First-principles data

- SrFeO₃ [Pm3̄m, no. 221], ion: H, by: interstitial, directions: 3: HSE06 (on a learned potential's structures, which DFT didn't relax again where its forces were small, with any size correction from that potential's own relaxations, and in HSE06's lattice) HSE06-calculated migration energy E_m for 3D diffusion of H_i 0.28 eV
- Ba₃Fe₂TiO₉ [P6₃mc, no. 186]: HSE06 (on a learned potential's structures, which DFT didn't relax again where its forces were small, with any size correction from that potential's own relaxations, and in HSE06's lattice) (remark: here with no correction for the supercell's size) HSE06-calculated migration energy E_m for 3D diffusion of H_i 0.83 eV
- alpha-Fe2O3 [R-3c], ion: H, by: interstitial, directions: 3: HSE06 (on a learned potential's structures, which DFT didn't relax again where its forces were small, with any size correction from that potential's own relaxations, and in HSE06's lattice) HSE06-calculated migration energy E_m for 3D diffusion of H_i 0.68 eV
- α-B2O3 [P3121], ion: H, by: interstitial, directions: 3: a search for hops corrected in HSE06 (with a learned potential, which alone relaxed some or all structures) (remark: here with no correction for the supercell's size) HSE06-calculated migration energy E_m for 3D diffusion of H_i 0.57 eV